DFT results

[r2SCAN molecular dynamics] α-quartz SiO2(0001) with 9.7 geminal silanols per nm² after addition of 0.7 HF per nm², recoil ejection of H2O from the surface, kick along the outward normal to the group H2O as a whole, which has no covalent bonds to the surface and whose O lies 0.68 Å below the highest atom, 1.44 nm² cell at 0 K, one trajectory after a recoil of 0.7894 eV (remark: may be off, as the trajectory didn't conserve energy well): outward z-displacement of H2O at time 17.8 fs = 0.51 Å, outward z-displacement of H2O at time 37.3 fs = 1.00 Å, outward z-displacement of H2O at time 61.3 fs = 1.52 Å, outward z-displacement of H2O at time 88.3 fs = 2.01 Å
[optB88-vdW//rev-vdW-DF2] dissociation of adsorbed C2H2 to adsorbed CHC and H on Sc/Si-terminated ScSi(010) (unit cell with c < a < b) (remark: not checked against measurements): reaction energy E_rxn, non-interacting separate adsorbates = 0.07 eV